{"compound": "La2YAlN", "space_group": "P4/mmm", "method": "DFT (PBEsol)", "E_form [eV per atom]": -0.8}